Within HISS, a neutral O vacancy (next to 3 Pd) in a sheet of Pd2GeO6 (27-atom cell) (remark: doubtful) is found to have an IP of 8.97 eV. Ca5Ge3 [#140] was studied in LAK (remark: doubtful: the average over energy may be far from the value at the Fermi level itself, and can even change the other way), where its density of states within about 0.4 eV of the Fermi energy equals 0.469 states/eV per atom.